PtF6* scission to PtF5* + F* on Si-terminated PtSi (011) (axis convention b < a < c) precovered by 2.5 H nm⁻², periodic surface cell of 1.58 square nanometres
functional: rev-vdW-DF2
remark: further bonds break past the saddle
stretched Pt-F bond length in the TS geometry (bond breaking): 2.36 Å
abs(ν_imag) at the TS, rigid slab: 85 cm⁻¹
net Bader charge on the adsorbate in the activated complex: -2.04 e
ZPE correction to Ea,fwd: -0.02 eV